DFT results

A-type La$_2$O$_3$, vanadium substituting for La, charge +1, spin 1/2, about Cs symmetry, nucleus: La with 7 O at 2.36 to 2.64 Å, 4.0 Å from the atom with the most spin, mean of 2 alike | r2SCAN on HSE06 geometries (remark: hardly checked against measurements for such a metal; the isotropic part lacks core polarization) | A$_{iso}$(¹³⁹La): -1.42 MHz | lanthanum-139 axial hyperfine parameter b (with A∥ = a + 2b): -0.42 MHz